Ta<sub>3</sub>AuC<sub>2</sub> (space group P6<sub>3</sub>/mmc) | DFT-r2SCAN | average Bader volume of Ta 12.1 Å3 | average Bader volume of Au 22.6 Å3 | average Bader volume of C 11.4 Å3
ScUTe3 (space group Cmcm) | r2SCAN+rVV10 | centroid of the occupied Te 5s PDOS (E<sub>F</sub> = 0) -11.44 eV | Te 5p electron count per atom (filled states) 4.5 | centroid of the occupied Te 5p PDOS (E<sub>F</sub> = 0) -3.08 eV
LuNiGe<sub>2</sub> (space group Cmcm) | DFT-r2SCAN | volume-normalized absorption cross section of a small nanosphere in water (400–700 nm) 15 μm²/μm³ | volume-normalized absorption cross section of a small nanosphere in water (700–1350 nm) 6.7 μm²/μm³
PtFr2Cl6 (space group No. 225) | r2SCAN+rVV10 | average Bader volume of Fr 39.1 Å3 | average Bader volume of Pt 14.2 Å3 | average Bader volume of Cl 29.7 Å3
ZrRuPt<sub>2</sub> (space group P4/mmm) | DFT-r2SCAN | real part of the dielectric constant at a wavelength of 633 nm 12 | imaginary part of the relative permittivity at 633 nm 20
Ho (space group Fm-3m) | DFT-r2SCAN | density of states at the Fermi level 1.36 per eV per atom
C14H14B2N2O12Pt (space group P-1) | r2SCAN+rVV10 | N 2p electron count per atom (filled states) 2.9 | occupied N 2p band center relative to the valence band maximum -6.79 eV | H 1s electron count per atom (filled states) 0.5 | occupied H 1s band center relative to the valence band maximum -7.09 eV | Pt 5d electron count per atom (filled states) 8.4 | occupied Pt 5d band center relative to the valence band maximum -1.79 eV
Nb<sub>6</sub>CoRu<sub>5</sub> (space group C2/m) | DFT-r2SCAN | bulk resistivity times mean free path along the axis where the product is largest 18.6 ×10⁻¹⁶ Ω m² | transport spin polarisation -9 %
Ti<sub>2</sub>AlC (space group R3m) | DFT-r2SCAN | absorptive part ε<sub>2</sub> of the interband dielectric function averaged from 800 to 2500 nm 29
Rh<sub>2</sub>PtZn (space group C2/m) | DFT-r2SCAN | ΔE<sub>f</sub> -0.23 eV/atom
Ag<sub>2</sub>HgGeTeSe<sub>3</sub> (space group Cm) | HSE06 + spin-orbit coupling | smallest principal electron effective mass 0.079 m₀ | largest principal electron effective mass 0.10 m₀ | density of states effective mass for electrons 0.074 m₀ | conduction-band effective DOS at 300 K 5.1e+17 cm⁻³ | effective hole mass 0.35 m₀ | m<sub>h</sub>* in the lightest direction 0.15 m₀
Na2Ag2CaCl6 (space group C2/m) | r2SCAN+rVV10 | average Bader volume of Na 8.9 Å3 | average Bader volume of Ag 19.4 Å3 | average Bader volume of Ca 12.9 Å3 | average Bader volume of Cl 30.6 Å3
C<sub>7</sub>H<sub>10</sub>Al<sub>3</sub>FNO<sub>12</sub>P<sub>3</sub> (space group P-1) | r2SCAN+rVV10 | shear modulus 22.8 GPa | Young's modulus of elasticity 59.7 GPa | negative ratio of transverse to axial strain 0.31 | density 2.13 g/cm^3 | bulk modulus B 49.1 GPa | universal anisotropy index A^U 0.68
Cs4PaO5 (space group I4) | r2SCAN+rVV10 | shortest Pa–O distance 2.08 Å | shortest Cs–O distance 2.94 Å
Ba<sub>3</sub>Ca<sub>3</sub>Cr<sub>2</sub>N<sub>8</sub> (space group P2<sub>1</sub>2<sub>1</sub>2<sub>1</sub>) | DFT-r2SCAN | density 4.61 g/cm^3
CeBr<sub>3</sub>F (space group Pmma) | DFT-HSE06 | calculated band gap 1.54 eV
HfPd<sub>6</sub>Te (space group P4/mmm) | DFT-r2SCAN | Fermi-level DOS projected onto Hf 5d orbitals (per eV per Hf atom) 0.50 | Fermi-level DOS projected onto Pd 4d orbitals (per eV per Pd atom) 0.35 | Fermi-level DOS projected onto Te 5s orbitals (per eV per Te atom) 0.030 | Fermi-level DOS projected onto Te 5p orbitals (per eV per Te atom) 1.15
Ga<sub>2</sub>VBr<sub>8</sub> (space group C2/m) | r2SCAN+U+rVV10 | calculated smallest direct band-gap energy E<sub>g</sub>,dir 2.34 eV
Ta<sub>2</sub>CSeS (space group P3m1) | r2SCAN+rVV10 | zz component of the C electric-field-gradient tensor in its principal axis system 0.07 ×10²¹ V/m² | quadrupole asymmetry parameter for carbon 0.00 | zz component of the Se electric-field-gradient tensor in its principal axis system -5.53 ×10²¹ V/m² | quadrupole asymmetry parameter for selenium 0.00 | zz component of the S electric-field-gradient tensor in its principal axis system -2.12 ×10²¹ V/m² | quadrupole asymmetry parameter for sulfur 0.00
K<sub>2</sub>Co(H<sub>2</sub>P<sub>2</sub>O<sub>7</sub>)<sub>2</sub>·2H<sub>2</sub>O (space group P-1) | r2SCAN+U | bulk modulus B 25 GPa
Rb<sub>2</sub>TlAg<sub>2</sub>Br<sub>7</sub> (space group I4/mmm) | r2SCAN+rVV10 | R at λ = 450 nm 4 % | R at λ = 550 nm 3 % | R at λ = 633 nm 21 % | R at λ = 650 nm 25 %
MgAl<sub>2</sub>Se<sub>2</sub>S<sub>2</sub> (space group R-3m) | r2SCAN+rVV10 | average Bader volume of Mg 5.6 Å3 | average Bader volume of Al 6.0 Å3 | average Bader volume of Se 38.1 Å3 | average Bader volume of S 31.5 Å3
Hf<sub>2</sub>SnSb<sub>3</sub> (space group P-4m2) | DFT-r2SCAN | volume-normalized absorption cross section of a small nanosphere in water (400–700 nm) 9.3 μm²/μm³ | volume-normalized absorption cross section of a small nanosphere in water (700–1350 nm) 4.7 μm²/μm³
CaSO4·2H2O (space group C2/c) | r2SCAN+rVV10 | bulk modulus B 52 GPa [observed: bulk modulus 42.5 GPa (gypsum, isotropic polycrystalline average)]
Zr<sub>5</sub>FePb<sub>3</sub> (space group P6<sub>3</sub>/mcm) | DFT-r2SCAN | zz component of the Fe electric-field-gradient tensor in its principal axis system -2.82 ×10²¹ V/m² | quadrupole asymmetry parameter for iron 0.00 | zz component of the Pb electric-field-gradient tensor in its principal axis system -23.0 ×10²¹ V/m² | quadrupole asymmetry parameter for lead 0.60
CaPdSi<sub>2</sub> (space group Immm) | DFT-r2SCAN | cell volume per atom 18.3 Å³/atom
ScReGe2 (space group Pbam) | DFT-r2SCAN | density of states at the Fermi level with spin-orbit coupling 0.29 per eV per atom
Ni<sub>5</sub>ZrO<sub>4</sub>(BO<sub>3</sub>)<sub>2</sub> (space group Pmc2<sub>1</sub>) | r2SCAN+U | bulk modulus B 169 GPa
NiAgSb<sub>6</sub> (space group C2/m) | r2SCAN+rVV10 | Ni 3d electron count per atom (filled states) 8.9 | centroid of the occupied Ni 3d PDOS (E<sub>F</sub> = 0) -2.47 eV | Ag 4d electron count per atom (filled states) 9.7 | centroid of the occupied Ag 4d PDOS (E<sub>F</sub> = 0) -5.54 eV | Sb 5s electron count per atom (filled states) 1.8 | centroid of the occupied Sb 5s PDOS (E<sub>F</sub> = 0) -9.43 eV
SrMgAu (space group P-62m) | DFT-r2SCAN | volume-normalized absorption cross section of a small nanosphere in water (400–700 nm) 32 μm²/μm³ | volume-normalized absorption cross section of a small nanosphere in water (700–1350 nm) 5.7 μm²/μm³
Ba2RhCuSb2 (space group P-6m2) | r2SCAN+rVV10 | mean Bader charge on barium atoms 1.29 e | mean Bader charge on rhodium atoms -0.87 e | mean Bader charge on copper atoms -0.24 e | mean Bader charge on antimony atoms -0.73 e
YAg<sub>3</sub>Co<sub>4</sub>O<sub>12</sub> (space group Im-3) | r2SCAN+U | ΔE<sub>f</sub> -1.18 eV/atom